{"formula": "low-density amorphous InGaZnO4 (4.75 g/cm³)", "case": "O atom (bonded to 1 In, 1 Ga and 1 Zn at 1.80 to 2.06 Å), non-defective cell, melt-quench realization 4", "xc": "HSE06 on r2SCAN geometries", "remark": "such values missed their lab check; a learned potential made the glass", "¹⁷O QCC (C_Q) [MHz]": 4.44}